First-principles data

r²SCAN predicts that orthorhombic Mo3ReTe8 (No. 25) has a density of states within about 0.4 eV of the Fermi level of 0.218 states/eV per atom. r²SCAN gives the Co_Ni defect in orthorhombic NiB (No. 63) (1 of 12 replaced) a density of states within about 0.4 eV of the Fermi level of 0.297 states/eV per atom.